{"formula": "tetragonal Sc2Ta7O2", "sg": "No. 139", "xc": "r²SCAN", "G [GPa]": 71, "elastic modulus [GPa]": 190}
{"formula": "rhombohedral HfTi3C3N", "sg": "No. 160", "xc": "r²SCAN", "G [GPa]": 204, "elastic modulus [GPa]": 485}
{"formula": "triclinic AgPtF6", "sg": "No. 2", "xc": "r²SCAN", "G [GPa]": 13, "elastic modulus [GPa]": 34}
{"formula": "tetragonal Y2MgCu2", "sg": "No. 127", "xc": "r²SCAN", "G [GPa]": 13, "elastic modulus [GPa]": 35}